{"formula": "rhombohedral Mg3Ba3SbAs2H3", "sg": "R3", "xc": "HSE06", "remark": "doubtful: it includes the strain energy of another functional's geometry", "mixing energy relative to BaMgAsH and BaMgSbH in the P3m1 structure [meV per atom]": 3.523}